At the PBEsol on r²SCAN+rVV10 geometries level, perovskite BaSnO3 ((001) film at +3% biaxial strain, space group Fmmm, pseudocubic axes a ≤ b) (remark: not checked against measurements; its symmetry isn't settled) shows a mean Born dynamical charge of barium in the a direction of 2.74 e, a mean barium dynamical effective charge along the b axis of 2.75 e, a mean barium Born dynamical charge along c of 2.76 e, a mean Born dynamical charge of tin in the a direction of 4.53 e, a mean tin dynamical effective charge along the b axis of 4.53 e and a mean tin Born dynamical charge along c of 4.41 e.